First-principles data

tetragonal intermetallic PdCuSn [I4/mmm], neutral Cu on the Sn site (CuSn), 30-atom cell, μi = μi(pure element) by DFT (PBEsol) → energy of formation 1.49 eV
In5AlN6 [P3m1], neutral In vacancy (site 4 of 5), 36-atom cell by PBEsol0 → net μ_spin per cell 3 Bohr magnetons, largest single-site spin moment (m_max) 0.593 Bohr magnetons
orthorhombic intermetallic TiCoAl₄ (010) [Amm2], d_slab = 3.9 Å by HSE06 hybrid DFT → D(E) averaged from about 0.2 eV below to about 0.2 eV above EF 0.485 states/eV per atom
trirutile-type MgBi₂O₆, substitutional Sb impurity at the Bi site (SbBi), doped with 25% antimony by DFT-LDA → calculated energy gap between occupied and unoccupied states 0.107 eV
tetragonal calcium iridium aluminum silicide (CaIrAl₄Si₂) [P4/mmm] by rMS-RPBEl → D(E) averaged from about 0.4 eV below to about 0.4 eV above EF 0.205 states/eV per atom
rhombohedral potassium metaniobate [R3m], substitutional Mn impurity at the Nb site (MnNb), 1-in-7 replacement by r2SCAN meta-GGA → substitution energy E_sub 6.35 eV
Na6AsPS8 [Pm] by DFT (PBEsol) → E_f -0.79 eV per atom
trigonal GaAlB₂N₄ [P3m1], substitutional Pb impurity at the Ga site (PbGa) (site 2 of 2), doped with 12.5% lead by DFT-LDA → net μ_spin per cell 0.925 Bohr magnetons, largest single-site spin moment (m_max) 0.135 Bohr magnetons
hexagonal intermetallic Hf₃Zr₃MnSn₂ [P6̄2m], substitutional As impurity at the Sn site (AsSn), doped with 16.7% arsenic by PBEsol+DMFT → largest long-lived d-shell local moment in the paramagnetic state 0.527 Bohr magnetons, maximum equal-time d-shell moment 2.049 Bohr magnetons
BSe [P-3m1] by r²SCAN+D3(BJ) → atomic volume 16.4 Å3/atom
tetragonal barium cobalt arsenide (BaCo₆As₄) [I4/mmm] by DFT (PBEsol) → atomic volume 15.2 Å3/atom
Hf3Ti3Ge2Si [P-62m], (10-10) surface, 12.1 Å film by HSE06 hybrid DFT → D(E) averaged from about 0.2 eV below to about 0.2 eV above EF 0.549 states/eV per atom
orthorhombic CaAg₂SiS₄ [I222] by DFT (PBEsol) → atomic volume 20.4 Å3/atom
rhombohedral barium tantalum oxide (Ba₂Ta₁₅O₃₂) [R3̄] by r2SCAN meta-GGA → E_f -3.01 eV per atom
Sc3SiSe2 [C2/c] by PET-OMat-S (machine-learned potential) → B0 79 GPa
trigonal TiSn₂S₂Se₄ [P3̄m1], substitutional Cl impurity at the Se site (ClSe) (next to 3 Ti), 1-in-16 replacement by r²SCAN+D3(BJ) → largest single-site spin moment (m_max) 0.310 Bohr magnetons
monoclinic strontium osmium oxide (SrOsO₃) [C2/m] by DFT-LDA (remark: doubtful: it includes the strain energy of another functional's geometry) → E_f -2.22 eV per atom
monoclinic Po₆Bi₂As₄Se₃ [C2/m] by DFT-LDA (remark: doubtful: it includes the strain energy of another functional's geometry) → formation energy referenced to the R3̄m phases of Po₂As₂Se and Po₂Bi₂Se 27.21 meV atom⁻¹
monoclinic Zr₇C₃N₄ [C2/m], substitutional P impurity at the N site (PN) (site 1 of 2), 1-in-12 replacement by r2SCAN meta-GGA → D(E) averaged from about 0.4 eV below to about 0.4 eV above EF 0.255 states/eV per atom
KCeSiS4 [P21], P substituting for S (site 2 of 4), 12.5% P by r2SCAN meta-GGA → net μ_spin per cell 1 Bohr magnetons, largest single-site spin moment (m_max) 0.671 Bohr magnetons
orthorhombic bismuth manganese trioxide (100), d_slab = 11.2 Å by DFT (PBEsol) → net spin moment 0.80 μB/atom
trigonal intermetallic RhCu₂Al₃ (112̄0) [P3̄m1], d_slab = 8.4 Å by r2SCAN meta-GGA → ⟨dNN⟩ 2.521 Å, z_max − z_min of the slab's atomic positions 6.360 Å, shortest interatomic distance d_min 2.468 Å
monoclinic intermetallic Sr₂AgZn [Pm] by DFT (PBEsol) → D(E) averaged from about 0.4 eV below to about 0.4 eV above EF 0.715 states/eV per atom
PdAg3 [P63/mmc], Li substituting for Ag, 1 in 18 by r2SCAN meta-GGA → lattice constant a 5.707 Å, length of lattice vector c 4.676 Å, mean dopant–neighbour distance over the 12 closest atoms 2.839 Å, volume change per atom -0.780 %